Al₂SSe₂ (Cc, monoclinic), +1% axial strain in the [001] direction
functional: hybrid DFT (HSE06)
lattice constant a: 11.71 Å
lattice constant b: 6.633 Å
lattice constant c: 7.424 Å
density: 3.300 g/cm³
mean distance to the nearest neighbour: 2.280 Å
shortest distance from Al to its first shell of neighbours: 2.182 Å